ordered AlSb0.125As0.875 (space group F-43m), Te_As, an ordered alloy, on the 24g site with 4 Al neighbours at a mean 2.47 Å by r2SCAN => Q_Bader(Te), q = +1 -1.48 e